gaseous SeMe(NEt2)⁺, doublet, cation of: (diethylamido)(methyl)selenium by ωB97X-D3(BJ) (remark: the ion is at best metastable) => Se-C distance (center to ligand) 1.918 Å, Se-N distance 1.772 Å, C-Se-N angle 102 degrees